nitrided SiO$_{2}$/Si(001), Si atom (bonded to 1 O at 1.64 Å, 1 N at 1.74 Å and 2 Si at 2.34 to 2.36 Å; bonded to the added O; 1.2 Å into the Si from the interface) at a regular Si-Si bond with added O (charge 0; 1.1 Å into the Si from the interface) in a stack by hybrid DFT (HSE06) (remark: one small model of the interface) => ground-state IAO charge of Si 0.94 e